Simulation summary

PET-OMat-S (machine-learned potential) run on trigonal SnSiC2 (space group P3m1) finished: average volume per atom = 13.4 Å³/atom